Simulation summary

Task: estimate the HSE06 result for FePO4 (Pc).
Answer: calculated minimum direct band gap 4.38 eV

Q: What does r2SCAN give for Ca2RuSn3 (P63/mmc)?
A: The electronic density of states N(E_F) with SO coupling is 0.13 per eV per atom.